Computed values

[DFT-r2SCAN] InAuCuZr in F-43m, No. 216: Zr-4d N(EF) per eV per Zr atom = 0.75, Cu-3d N(EF) per eV per Cu atom = 0.045, Au-5d N(EF) per eV per Au atom = 0.10, In-5s N(EF) per eV per In atom = 0.015, In-5p N(EF) per eV per In atom = 0.21